Simulation summary

Crystal	Case	Method	Total Hirshfeld charge on the first reactant's atoms [e]	Net spin population on the first reactant's atoms
reactant complex of the gas-phase oxidative addition Rh(acac) + H2S → RhH(acac)(SH)	triplet; acac: acetylacetonate	ωB97X-D3(BJ)	-0.15	1.95